Calculated properties

A surface Cu atom (bonded to H and 7 Cu; level with the adsorbate-free surface's top heavy atom; one of 2 alike) beside the adsorbed product of the step H2O → OH* + H* (H2O dissociates at a bond to H) on Cu(110) (clean surface) (0.93 nm⁻² coverage) was studied in PBEsol ΔSCF on r²SCAN+rVV10 geometries (remark: the product may have lower forms), where its Cu 2p3/2 BE (vs. EF, one-point calibration to experiment) equals 932.60 eV and its Cu 2p3/2 chemical shift referenced to the substrate's own Cu 2p3/2 line equals -0.21 eV.